Calculated properties

## CInTaZr in P-6m2
DFT (PBEsol) results
DOS near EF (about ±0.2 eV): 0.342 states/eV per atom

## Bi2CoNiO6 in P4mm
HSE06 hybrid DFT results
magnetic moment per atom: 0.13 μB per atom